[HSE06+rVV10 on r²SCAN+rVV10 geometries] single Cr atom on unsupported monolayer hexagonal BN with a one-ring, six-atom pore (remark: the same calculation in r2SCAN+rVV10 missed its lab check): maximum binding energy over all sites, relative to the free atom (positive = bound) = 4.39 eV, energy relative to an adatom on the pristine sheet at its deepest site = -4.20 eV